chalcopyrite ZnSnAs₂, Se substituting for Zn (Se_Zn), 1 out of 10; PBEsol (remark: doubtful); substitutional energy: 1.99 eV
hexagonal Sc₃RuAl₃Sn₂ (space group P6̄2m, No. 189), (101̄0) surface plane, film thickness 18.0 Å; r²SCAN; WF: 3.59 eV